Formula & Symmetry & Theory & a-axis lattice constant [Å] & b lattice parameter [Å] & Length of lattice vector c [Å] & β [deg] \\
\hline
Nb2Rb3AsSe11 & No. 9 & DFT-HSE06 & 15.292 & 13.819 & 10.195 & 98.41 \\